crystal; symmetry; method; remark; result; expt.
CuGaSe2; I-42m; r²SCAN; -; "density 5.049 g/cm³; mean distance to the nearest neighbour 2.301 Å; lattice constant a 5.542 Å; lattice constant c 12.47 Å; mean distance from Ga to its 4 nearest neighbours 2.470 Å"; CuGaSe2 (chalcopyrite, I-42d): density 5.56 g/cm³
AlInCu2Se2S2; P1, #1; HSE; -; "density 4.705 g/cm³; mean distance to the nearest neighbour 2.346 Å; lattice constant a 5.587 Å; lattice constant b 5.591 Å; lattice constant c 6.794 Å; mean distance from S to its 4 nearest neighbours 2.355 Å"; -
Cd3ZnMg6; Cm, #8; r²SCAN; -; "density 4.208 g/cm³; mean distance to the nearest neighbour 2.791 Å; lattice constant a 7.414 Å; lattice constant b 8.039 Å; lattice constant c 7.411 Å; β of the conventional cell 101.5 °"; -
Sr2AuSb; P4/mmm; r²SCAN; -; "density 6.686 g/cm³; mean distance to the nearest neighbour 3.416 Å; lattice constant a 5.549 Å; lattice constant c 3.984 Å; shortest distance from Au to another atom 3.416 Å"; -
InGa3SbAs3; Pm; r²SCAN; -; "density 5.438 g/cm³; mean distance to the nearest neighbour 2.510 Å; lattice constant a 5.897 Å; lattice constant b 4.166 Å; lattice constant c 8.336 Å; β of the conventional cell 90.12 °"; -
InAl6P4Sb3; Cm; HSE; -; "density 3.702 g/cm³; mean distance to the nearest neighbour 2.448 Å; lattice constant a 13.70 Å; lattice constant b 4.101 Å; lattice constant c 12.28 Å; β of the conventional cell 95.48 °"; -
GaW2C; R3m, #160; r²SCAN; -; "density 14.26 g/cm³; mean distance to the nearest neighbour 2.279 Å; lattice constant a 2.991 Å; lattice constant c 20.27 Å; mean distance from the W site to its 3 nearest neighbours 2.129 Å"; -
AsF3; Ama2; HSE06+D3; -; "density 3.201 g/cm³; mean distance to the nearest neighbour 1.748 Å; lattice constant a 7.204 Å; lattice constant b 7.463 Å; lattice constant c 5.092 Å; mean distance from the As site to its 3 nearest neighbours 1.748 Å"; -
Fr4BiAsN4; Fmm2; r²SCAN; -; "density 5.616 g/cm³; mean distance to the nearest neighbour 2.384 Å; lattice constant a 10.15 Å; lattice constant b 10.28 Å; lattice constant c 13.97 Å; mean distance from the N site to its first shell of neighbours 1.540 Å"; -
CaSrNCl; R-3m, #166; HSE; -; "density 3.503 g/cm³; mean distance to the nearest neighbour 2.645 Å; lattice constant a 3.765 Å; lattice constant c 41.06 Å; mean distance from the Cl site to its 6 nearest neighbours 3.052 Å"; -
Re4S3Se5; P3m1; r²SCAN+D3(BJ); doubtful: a missing or small moment may come from starting with too little spin, or none; "density 8.807 g/cm³; lattice constant a 3.306 Å"; -
InCd2AuSe4; Cm, #8; r²SCAN; -; "density 6.243 g/cm³; mean distance to the nearest neighbour 2.590 Å; lattice constant a 15.85 Å; lattice constant b 4.297 Å; lattice constant c 7.521 Å; β of the conventional cell 117.7 °"; -